compound  space group  system  method  remark  result
cubic Cs3Bi  No. 225  under 2 GPa  DFT (LDA)  -  wavenumber of the lowest-lying optical phonon at the Brillouin zone centre (negative if imaginary) 53.81 cm^-1; extraordinary minus ordinary refractive index 0.000
monoclinic YNb  No. 8  -  DFT-PBE  -  mean atomic volume 24.6 Å³ per atom
hexagonal InGaAlAs3  No. 186  -  DFT-PBEsol  -  Hill-averaged shear modulus G_H 33.60 GPa; Young's modulus E in the Hill approximation 85.87 GPa; C11 113.4 GPa; C12 44.58 GPa; C13 31.93 GPa; C33 136.9 GPa
monoclinic SnSiGe2  No. 6  under +4.5% shear between [001] and [010]  SevenNet-l3i5 (machine-learned potential)  -  E(ε) − E(0) 3.829 meV per atom; shear component of the stress tensor 1.078 GPa
tetragonal Hf2Rh  No. 140  biaxially strained by +1% in the (100) plane  DFT (r2SCAN)  -  average DOS within approximately ±0.2 eV of the Fermi level 1.039 states/eV per atom; E(ε) − E(0) 0.922 meV per atom; mean in-plane normal stress in the tension-positive convention 1.016 GPa
monoclinic Li2CdGeO4  No. 12  -  HSE06@PBE  -  theoretical energy band gap 3.59 eV
W2Re2SSe7  P3m1  -  rev-vdW-DF2  doubtful  average DOS within approximately ±0.4 eV of the Fermi level 0.440 states/eV per atom
monoclinic Mg2Fe2AuGa7  No. 15  -  DFT-PBE  -  formation energy from the elements -0.17 eV/atom